DFT results

adsorbed layer of CH₃O on Al-terminated NiAl(100), lateral cell area: 1.0 nm² by optB88-vdW//rev-vdW-DF2 (remark: not checked against measurements) → mean formation energy per adsorbate at 10.0 per nm², referenced to CH₄(g), H₂O(g) and H₂(g) -0.56 eV, mean formation energy per adsorbate at 11.0 per nm², referenced to CH₄(g), H₂O(g) and H₂(g) -0.36 eV, mean formation energy per adsorbate at 12.1 per nm², referenced to CH₄(g), H₂O(g) and H₂(g) -0.18 eV
an adlayer of acac on Al/Cu-terminated θ-CuAl2(101), 1.88 nm² cell, acac: acetylacetonate by optB88-vdW//rev-vdW-DF2 (remark: not checked against measurements; the surface itself rearranges; at best metastable in rev-vdW-DF2) → mean formation energy per adsorbate at 3.7 per nm², referenced to CH₄(g), H₂O(g) and H₂(g) 3.50 eV